Simulation summary

Formula & Space group & System & Theory & Result \\
\hline
Mo$_{5}$Se$_{8}$Te$_{2}$ & - & freestanding sheet & DFT (PBEsol) & computed largest spacing between adjacent energy levels near the Fermi level 1.485 eV; computed ε(lowest unoccupied) − ε(highest occupied) 1.485 eV \\
AlSrSiH & P3m1 & (11-20) slab, 16.8-Å-thick slab & HSE06 hybrid DFT & slab thickness between the outermost nuclei 17.04 angstrom; minimum interatomic distance 1.656 angstrom \\